N vacancy with 2 H atoms added near the interface between Al2O3 and GaN(0001), in the GaN, 1.5 Å away from interface 1 with Al2O3, gallium face (0001)
functional: HSE06
remark: one site in one model; this method missed its lab check
isotropic part of the 69Ga hyperfine tensor at the atom with the largest spin, charge state +2: 1485.3 MHz